Simulation summary

We ran r²SCAN+rVV10 on the reaction Al-O + NH3 → Al-NH2 + H-O of one molecule with one Al-O bond in vitreous Al2O3 (at one 1.77 Å bond picked as typical, with the attacked Al bonded to 4 O, and the leaving O to 3 Al at angles of 115° and 118° to the bond, with the molecule beside it, before it reacts) (remark: a learned potential made the glass; other bonds change too) and found that its net Bader charge of the aluminum atom under attack is 2.49 e, its q_Bader(leaving O) is -1.65 e, its q_Bader(N of the molecule) is -1.42 e and its net Bader charge on the transferring H is 0.48 e.